bixbyite indium oxide, Ag-on-In substitution (Ag_In), charge +1, spin 1/2, on the In site with 6 O at a mean 2.18 Å, about Ci symmetry, nucleus: In with 6 O at 2.13 to 2.22 Å, 3.87 Å from the atom with the most spin, mean of 2 alike; r²SCAN on HSE06 geometries (remark: the isotropic part lacks core polarization); indium-115 isotropic HFC constant -51.8 MHz; ¹¹⁵In dipolar hyperfine coupling T (A∥ = A_iso + 2T) 2.22 MHz
zinc-blende InP (F-43m), Ga on P's site, charge 0, spin 1, about C3v symmetry, nucleus: In with 4 P at 2.56 Å, 4.92 Å from the atom with the most spin, mean of 3 alike; PBEsol on HSE06 geometries (remark: the ground state is unsure; the isotropic part lacks core polarization); indium-115 isotropic HFC constant -11.2 MHz; ¹¹⁵In dipolar hyperfine coupling T (A∥ = A_iso + 2T) -0.32 MHz